HSE06 (partly with r2SCAN force constants) + T-matrix and Boltzmann transport run on 4H-SiC, hafnium substitutional on carbon (Hf_C), 4H polytype, hexagonal (h) C site, charge +2, Hf relaxed off the site, like an interstitial beside a vacancy, no free-carrier scattering, averaged over directions (remark: the same calculation in r2SCAN missed its lab check on dopants that give free carriers; the defect's scattering is probably a little low; from a small supercell, whose images affect the defect strongly) finished: κph (T = 300 K, n_def = 1 × 10¹⁷ cm⁻³) = 462 W/(m·K), 300 K lattice thermal conductivity at a defect density of 1E18 cm-3 = 406 W/(m·K), κph (T = 300 K, n_def = 1 × 10¹⁹ cm⁻³) = 256 W/(m·K), lattice thermal conductivity at 300 K for a defect concentration of 1 × 10²⁰ cm⁻³ = 97.3 W/(m·K)